Calculated properties

Compound  Space group  System  Method  Result
La5Ni2As  P21/c  -  r²SCAN  calculated density 6.73 g/cc; E_compound − E_competing phases 43 meV per atom; cohesive energy (E_coh) 4.55 eV atom⁻¹; electronic density of states at the Fermi level N(E_F) 0.82 per eV per atom
Mn2CrSbS6  C2/c  -  r2SCAN+rVV10  calculated density 3.89 g/cc; E_compound − E_competing phases 42 meV per atom; cohesive energy (E_coh) 3.97 eV atom⁻¹; electronic density of states at the Fermi level N(E_F) 0.08 per eV per atom
V4Mo7ReN16  Pmm2  -  PBEsol  calculated density 7.70 g/cc; E_compound − E_competing phases 69 meV per atom; electronic density of states at the Fermi level N(E_F) 0.33 per eV per atom
Zn2OSe  P21  -  r2SCAN+rVV10  calculated density 5.52 g/cc; E_compound − E_competing phases 46 meV per atom; cohesive energy (E_coh) 3.43 eV atom⁻¹
In2SbSe5  C2/m  -  r2SCAN+rVV10  calculated density 5.97 g/cc; E_compound − E_competing phases 11 meV per atom; cohesive energy (E_coh) 3.21 eV atom⁻¹
FeRu  P-6m2  -  r²SCAN  calculated density 10.11 g/cc; E_compound − E_competing phases 139 meV per atom; cohesive energy (E_coh) 5.34 eV atom⁻¹; electronic density of states at the Fermi level N(E_F) 0.74 per eV per atom
AgCuPtS2  Pmm2  -  r2SCAN+rVV10  calculated density 8.17 g/cc; E_compound − E_competing phases 29 meV per atom; cohesive energy (E_coh) 4.21 eV atom⁻¹; electronic density of states at the Fermi level N(E_F) 0.33 per eV per atom
ZrNH  F-43m  -  r²SCAN  calculated density 5.62 g/cc; E_compound − E_competing phases 28 meV per atom; cohesive energy (E_coh) 5.57 eV atom⁻¹
InCr2BS6  C2/m  -  r2SCAN+rVV10  calculated density 3.72 g/cc; E_compound − E_competing phases 15 meV per atom; cohesive energy (E_coh) 4.32 eV atom⁻¹
CeFeAl3Si  Cmcm  spin-unpolarized  r²SCAN  calculated density 4.98 g/cc; cohesive energy (E_coh) 4.33 eV atom⁻¹; electronic density of states at the Fermi level N(E_F) 0.718 per eV per atom
CdAlGeAs3  C2  -  r2SCAN+rVV10  calculated density 5.01 g/cc; E_compound − E_competing phases 22 meV per atom; cohesive energy (E_coh) 3.32 eV atom⁻¹
silicon monoselenide  R3m  -  optB86b-vdW  calculated density 4.23 g/cc; E_compound − E_competing phases 314 meV per atom